{"compound": "Hf3N4", "space_group": "P21/m", "system": "interstitial He", "method": "r2SCAN", "binding energy of one added He atom [eV]": -0.51, "volume that one added He atom takes up [Å³]": 3.3, "change of the cell's net moment with one He atom added [μB]": 0.00}